First-principles data

Task: estimate the HSE06 hybrid DFT result for a (100)-oriented surface of Ti2IrGe2 (space group No. 128) (12.8 Å film).
Answer: E_vac − EF 3.94 eV

Q: What does AM05 give for a Cd-on-Bi substitution (Cd(Bi)) in Pt5InBi (space group No. 123) (1 in 4)?
A: The D(E) averaged from about 0.4 eV below to about 0.4 eV above EF is 0.504 states/eV per atom.

Q: What does LAK give for Te substituting for Cl (site 2 of 3) in Na4AgCl5 (space group C2/m) (1 in 15) (remark: doubtful: it includes the strain energy of another functional's geometry)?
A: The substitution energy is 4.15 eV.

Task: estimate the r2SCAN+SOC result for a neutral Sr interstitial in SrPt2Zn4 (space group P42/mnm) (28-atom cell, from the pure elements) (remark: doubtful: it includes the strain energy of another functional's geometry).
Answer: E_form 3.58 eV

Q: What does DFT (PBEsol) give for ScTi4Rh5 (space group P4/mmm)?
A: The V/N is 14.8 Å³ per atom.

Task: estimate the HSE06 hybrid DFT result for Mo substituting for W (site 1 of 3) in VW3N4 (space group Pmm2) (1 in 12) (remark: doubtful: the cell isn't fully relaxed).
Answer: substitution energy -0.54 eV

Task: estimate the AM05 result for TaNbMnRu3 (space group No. 139) (remark: doubtful: it includes the strain energy of another functional's geometry).
Answer: enthalpy of formation -0.16 eV per atom

Q: What does WC give for a (001) film of BaNiGe (about 8 Å thick (on the ordered crystal's own axes), with Ga for the outermost Ge)?
A: The D(E) averaged from about 0.2 eV below to about 0.2 eV above EF is 0.874 states/eV per atom.

Q: What does HSE06 hybrid DFT give for a Nb-on-Ge substitution (Nb(Ge)) in GeS2 (space group No. 122) (1 in 10)?
A: The calculated energy gap between occupied and unoccupied states is 1.671 eV, the net spin magnetization integrated over the cell is 1 μ_B and the highest spin magnetic moment among all atomic sites is 0.580 μ_B.

Q: What does HSE06 hybrid DFT give for Li3SbNi2O6 (space group No. 12)?
A: The shortest nearest-neighbor distance is 1.978 Å.

Task: estimate the DFT (PBEsol) result for a Ta-on-Ge substitution (Ta(Ge)) in Gd2GeO5 (space group No. 14) (1 in 4).
Answer: lattice constant a 9.403 Å, lattice constant b 7.121 Å, lattice constant c 6.727 Å, average distance from the impurity site to the 4 nearest atoms 1.897 Å and volume change per atom 0.771 %

Task: estimate the LDA+U result for calcite-type MnCO3.
Answer: highest spin magnetic moment among all atomic sites 4.506 μ_B
In experiments on it, the ordered moment is 5 μB (calcite, for Mn).

Q: What does r2SCAN meta-GGA give for a Zr-on-La substitution (Zr(La)) in MgLaIr2Ge2 (space group No. 164) (1 in 6)?
A: The D(E) averaged from about 0.4 eV below to about 0.4 eV above EF is 0.586 states/eV per atom.

Task: estimate the r2SCAN+SOC result for a neutral Hg vacancy (V(Hg)) in HgGeTe (space group No. 156) (27-atom cell, from the pure elements) (remark: doubtful: it includes the strain energy of another functional's geometry).
Answer: E_form 0.12 eV

Q: What does DFT (PBEsol) give for ZnCuS2 (space group No. 115) (remark: doubtful: the average over energy may be far from the value at the Fermi level itself, and can even change the other way)?
A: The D(E) averaged from about 0.4 eV below to about 0.4 eV above EF is 0.573 states/eV per atom.

Task: estimate the r2SCAN meta-GGA result for a (10-10)-oriented surface of MgCuP (space group No. 186) (13.7 Å film).
Answer: average nearest-neighbour interatomic distance 2.404 Å, film thickness (nucleus to nucleus) 12.54 Å and shortest nearest-neighbor distance 2.232 Å